r2SCAN-D4//ωB97X-D3(BJ) run on reaction SiHCl3(g) + e⁻ → SiHCl2⁻(g) + Cl(g) (remark: not checked against measurements) finished: thermochemical threshold at 0 K = 2.47 eV
r2SCAN run on amorphous In-Zn-O with In:Zn = 1:2, O atom (bonded to 3 In and 1 Zn; 3.90 Å from the defect) at interstitial H (charge -1; as a hydroxyl; nearest metals Zn at 2.4 Å, In at 2.4 Å, In at 2.8 Å, Zn at 3.0 Å and In at 3.0 Å) (remark: such values missed their lab check; a learned potential made the glass; it may ionize in a larger cell; metals trap two of the electrons, and in HSE06 such forms are almost never as stable as charge +1) finished: C_Q (e²qQ/h) of ¹⁷O = -2.61 MHz, quadrupole asymmetry parameter η = 0.36